Formula  Case  Functional  Remark  Result
unsupported 6-cation-layer (100) slab cleaved from ferroelectric o-Hf0.5Zr0.5O2 (Pca21)  polar axis c, Hf and Zr in alternate planes, 1×2 cell, bare  one-shot HSE06 on r2SCAN+rVV10 orbitals and geometries  not checked against measurements; the k-mesh can miss a band edge  ionization energy at the positive polar face 8.16 eV; IP on the negative side of the polarization 8.35 eV; depth of the conduction band minimum below the vacuum level of the positive polar face 3.04 eV; P− surface electron affinity 3.23 eV; calculated Eg (counting any surface states) 5.1 eV
a free-standing (100) film of 6 cation layers cut from polar orthorhombic (Pca21) ZrO2  polar axis c, with 2 × (O replaced by 2 F) on each face per 26 Å² cell  one-shot HSE06 on r2SCAN+rVV10 orbitals and geometries  this method missed its lab check; the k-mesh can miss a band edge  ionisation energy from the bulk band edge (mean of both faces) 10.12 eV
isolated HfO2(100) slab of 5 cation layers cleaved from the bulk polar orthorhombic Pmn21 phase  indexed on a 3.4 × 5.1 × 3.8 Å cell, bare  HSE06 on r2SCAN+rVV10 geometries  not checked against measurements; the k-mesh can miss a band edge  average ionization potential of the two surfaces 6.12 eV; mean electron affinity of the two faces 1.75 eV; calculated Eg (counting any surface states) 4.4 eV